orthorhombic Bi2O2S (bismuth oxysulfide) (space group Pnnm)
functional: RS-DDH
theoretical lowest direct band-gap energy E_dir: 1.980 eV

trigonal Zn6S2SeTe3 (space group P3m1)
functional: MS1
theoretical lowest direct band-gap energy E_dir: 0.653 eV

tetragonal CsRbS (space group P42/mmc)
functional: GAM
theoretical lowest direct band-gap energy E_dir: 1.590 eV

cubic NaMgRhH6 (space group F-43m)
functional: TPSSh
theoretical lowest direct band-gap energy E_dir: 4.551 eV

orthorhombic Pb3S2Se (space group Immm)
functional: r²SCAN
theoretical lowest direct band-gap energy E_dir: 0.663 eV

rhombohedral Zn5S2SeTe2 (space group R3m)
functional: HSE06
theoretical lowest direct band-gap energy E_dir: 1.292 eV

cubic K2SBr6 (space group Fm-3m), with the lattice vectors of K2SCl6
functional: PBEsol
theoretical lowest direct band-gap energy E_dir: 1.352 eV

SnS (space group Cmc21), -4.5% biaxial strain in the (001) plane, other dimensions held
functional: optB88-vdW
theoretical lowest direct band-gap energy E_dir: 0.973 eV
experiment: unstrained SnS (orthorhombic, Pnma): smallest direct gap 1.3 eV

orthorhombic CsBi2F7 (space group Cmmm)
functional: HSE06
theoretical lowest direct band-gap energy E_dir: 4.891 eV

monoclinic Rb4HCl2Br (space group P2/m), uniaxial strain ∥ [100]: -1%
functional: HSE06
theoretical lowest direct band-gap energy E_dir: 4.685 eV
E(ε) − E(0): 0.180 meV/atom
uniaxial normal stress (compression negative): -0.157 GPa

trigonal Lu2H2ClI3 (space group P3m1)
functional: rVV10
theoretical lowest direct band-gap energy E_dir: 3.018 eV

RbYS2 (space group P63/mmc)
functional: vdW-DF-cx
theoretical lowest direct band-gap energy E_dir: 2.905 eV

hexagonal Mg2LaCdP3 (space group P63/mmc), with the lattice vectors of Mg2LaZnP3
functional: WC
remark: doubtful: the gap is so narrow that the bands may be crossed or inverted
theoretical lowest direct band-gap energy E_dir: 1.102 eV

monoclinic Pb2Zn2SeSTe2 (space group Pm), with the lattice vectors of Pb2Sn2SeSTe2
functional: BLYP
remark: doubtful: a control may not isolate what it is meant to, or may not be quite as described
theoretical lowest direct band-gap energy E_dir: 0.524 eV

tetragonal Ga4CO4 (space group I-4), uniaxial strain ∥ [110]: +1.5%
functional: HSE06
theoretical lowest direct band-gap energy E_dir: 3.460 eV

rhombohedral CsGeH3 (space group R3m)
functional: HSE06
theoretical lowest direct band-gap energy E_dir: 2.764 eV
harmonic mean of the directional hole effective masses: 0.476 m_0